Calculated properties

With r2SCAN+rVV10, we obtain for KRuCl6 [F-43m] a net magnetic moment of 0.0 μB per atom.

Calculations on Rb3ScCl6 [Fm-3m] with r2SCAN+rVV10 yield a net magnetic moment of 0.0 μB per atom.

Calculations on LaSI [Pnma] with PBE yield a net magnetic moment of 0.0 μB per atom.

Calculations on rhombohedral BaLaTe2 [R-3m] with PBE yield a net magnetic moment of 0.0 μB per atom.

Calculations on orthorhombic rubidium tetrafluoroaluminate (RbAlF4) [Cmcm] with r2SCAN+rVV10 yield a net magnetic moment of 0.0 μB per atom.

With PBE, we obtain for NaAgS [Fddd] a net magnetic moment of 0.0 μB per atom.

Calculations on tetragonal Sc3TaOs2Cu [I4mm] with r2SCAN yield a net magnetic moment of 0.0 μB per atom.

With HSE06+D3, we obtain for CsAuO2 [Cmcm] a net magnetic moment of 0.0 μB per atom.